Simulation summary

Si: silicon with 1 C, 1 O, 1 Si and 1 H added, structure 65a9fc by PBEsol -> total energy change from the initial state -2.66 eV